Simulation summary

PBE0-D3(BJ) gives gaseous SeHPh an electric dipole moment of 0.93 D, a highest occupied molecular orbital (HOMO) energy of -6.25 eV, a calculated HOMO/LUMO gap, ΔEH-L of 5.75 eV, a zero-point correction of 258.1 kJ/mol, a standard-state entropy at 298 K of 347 J/(mol K) and an ω of the strongest IR band (harmonic) of 753 cm⁻¹.
ωB97M-V without VV10//ωB97X-D3(BJ) gives gaseous InH2(NH2) (name: amidodihydridoindium) a μ of 0.28 D.
ωB97X-D3(BJ) predicts that gaseous TiBr3 has a dipole moment μ of 0.01 D.
scalar-relativistic r2SCAN gives an isolated S⁰–Te⁰ atom pair (lowest electronic state located, positive if the negative end points away from Te) a μ(R = 2.2 Å) of 1.47 D.
PBE0-D3(BJ) predicts that gaseous Ru(chd)(CO)3 (chd: 1,3-cyclohexadiene) has a dipole moment μ of 2.64 D, a highest occupied molecular orbital energy of -6.57 eV, a calculated energy gap between the HOMO and LUMO of 5.84 eV, a vibrational zero-point energy of 396.4 kJ/mol and a Sm° (T = 298 K) of 462 J/(mol K).
ωB97M-V without VV10//ωB97X-D3(BJ) predicts that gaseous GeF4(PH3) (name: tetrafluoro(phosphine)germanium) has a μ of 5.45 D.
scalar-relativistic r2SCAN gives an isolated pair of neutral Ne and Xe atoms (lowest electronic state found, positive if the Xe end is positive) a μ(R = 1.1 Å) of -1.45 D, a μ(R = 1.2 Å) of -1.90 D, a μ(R = 1.3 Å) of -2.31 D, a μ(R = 1.4 Å) of -2.68 D, a μ(R = 1.5 Å) of -2.88 D and a μ(R = 1.6 Å) of -2.84 D.
ωB97M-V without VV10//ωB97X-D3(BJ) gives gaseous GeCl2(NMe2)2 (name: dichlorobis(dimethylamino)germane) a μ of 2.39 D.
PBE0-D3(BJ) predicts that gaseous Ge(OH)2 has an electric dipole moment of 1.93 D, a highest occupied molecular orbital (HOMO) energy of -7.77 eV, a calculated HOMO/LUMO gap, ΔEH-L of 6.12 eV, a zero-point correction of 71.6 kJ/mol, a standard-state entropy at 298 K of 284 J/(mol K) and an ω of the strongest IR band (harmonic) of 420 cm⁻¹.
rev-vdW-DF2 gives gaseous MnC12H29N3, the monomer of Mn2(C8H19N2)2(NEt2)2 (C8H19N2 has SMILES CC[N-]C(C)(C)CN(C)C) (from the crystal with space group P-1, 2 formula units per primitive cell) (remark: the crystal's bond lengths may be wrong, to judge by measurements) a dipole moment μ of 2.81 D.
scalar-relativistic r2SCAN gives an isolated Ga⁰–Au⁰ atom pair (lowest electronic state located, positive if the negative end points away from Au) a μ(R = 1.4 Å) of -0.41 D, a μ(R = 1.5 Å) of -0.25 D, a μ(R = 1.6 Å) of -0.18 D, a μ(R = 1.8 Å) of -0.25 D, a μ(R = 2 Å) of -0.57 D and a μ(R = 2.2 Å) of -1.10 D.
scalar-relativistic r2SCAN gives an isolated H⁰–V⁰ atom pair (lowest electronic state located, positive if the negative end points away from V) a μ(R = 0.6 Å) of 0.89 D, a μ(R = 0.7 Å) of 1.07 D, a μ(R = 0.8 Å) of 1.17 D, a μ(R = 0.9 Å) of 1.22 D, a μ(R = 1 Å) of 1.24 D and a μ(R = 1.1 Å) of 1.30 D.